{"formula": "trigonal Na2VF6", "sg": "P-31m", "xc": "r2SCAN+U", "calculated minimum direct band gap [eV]": 1.38}
{"formula": "Cs2AgAuCl6", "sg": "I4/mmm", "xc": "PBE", "mass density [g/cm³]": 4.05, "cohesive energy [eV atom⁻¹]": 2.70}